cubic CrAu₃ (space group Pm-3m) / GGA-PBEsol (remark: without LO-TO splitting) / highest phonon wavenumber at q = 0 (without LO–TO splitting): 191 cm^-1